Computed values

## an O vacancy with added N near the interface of amorphous HfO2 on amorphous In3GaZn2O8, 0.5 Å into the amorphous In3GaZn2O8 from interface 2
HISS results
remark: one site in one model; the defect moves or rebonds away from this site; a lower structure may be missing; not checked against measurements
passivation reaction energy (negative if exothermic) exchanging atoms with N2 molecules (Fermi level at mid-gap of amorphous In3GaZn2O8): 1.86 eV
passivation reaction energy (negative if exothermic) from NH3, releasing 3/2 H2 (Fermi level at mid-gap of amorphous In3GaZn2O8): 3.09 eV